Simulation summary

Within r²SCAN with semicore states, an O atom (bonded to 1 In and 2 Ga at 1.84 to 2.18 Å) in a-InGaZnO<sub>4</sub> at a low density of 5.53 g/cm³ (pristine structure from quench run 2) (remark: such values missed their lab check; a learned potential made the glass) is found to have a ¹⁷O quadrupole coupling constant (C_Q) of 4.81 MHz. Within LAK on r²SCAN geometries, an O atom (bonded to 2 In and 2 Zn; 3.42 Å from the defect) at an O vacancy holding two H (charge +2; as one H on metal and a hydroxyl; the missing O was bonded to 1 In, 1 Ga and 2 Zn; nearest metals Zn at 1.7 Å, Ga at 2.0 Å, Zn at 2.1 Å, In at 3.0 Å and Ga at 3.4 Å) in amorphous oxide with a metal composition of In:Ga:Zn = 3:1:2 (remark: such values missed their lab check; a learned potential made the glass; includes a lasting rearrangement of the glass) is found to have a ¹⁷O quadrupole coupling constant (C_Q) of -1.69 MHz. Within r2SCAN, an O atom (bonded to 3 In and 1 Zn; 3.06 Å from the defect) at an O vacancy (charge +2; the missing O was bonded to 2 In and 2 Zn; nearest metals Zn at 2.4 Å, In at 2.4 Å, In at 2.4 Å, Zn at 2.9 Å and Zn at 3.4 Å) in amorphous oxide with a metal composition of In:Ga:Zn = 1:1:4 (remark: such values missed their lab check; a learned potential made the glass) is found to have a ¹⁷O quadrupole coupling constant (C_Q) of -3.01 MHz and an EFG tensor asymmetry of 0.80.